* GaSiO3 (space group P-31m, No. 162): r²SCAN (remark: without LO-TO splitting) highest zone-center phonon 828 cm⁻¹
* HfPtZn (space group Cmcm, No. 63): r²SCAN formation energy -0.91 eV per atom